r²SCAN run on an extra Sn atom in amorphous Ta3N5, charge +4, mean over cells' lowest sites (remark: this method missed its lab check; a learned potential made the glass) finished: shortest interatomic distance from Sn = 2.04 Å
r²SCAN run on gallium monoarsenide (F-43m), Sn_Ga at the Ga core of the 30° Shockley partial dislocation, Burgers vector 1/6⟨112⟩, line along ⟨110⟩, glide plane (111), core structure: glide set, with its core atoms paired along the line, one defect per 16.0 Å of line finished: d_min(Sn–X) in bulk, X = any neighboring atom, charge state +1 = 2.60 Å, Löwdin partial charge of Sn in the bulk for the +1 charge state = 0.50 e